{"formula": "Zr12(CN)C7N4", "sg": "P3m1", "case": "no spin", "xc": "r2SCAN meta-GGA", "mean atomic volume [Å3/atom]": 12.6}
{"formula": "As3NaSn3", "sg": "No. 26", "case": "(010)-oriented surface", "xc": "r2SCAN meta-GGA", "r2SCAN molecular adsorption energy of H2 [eV]": -0.07}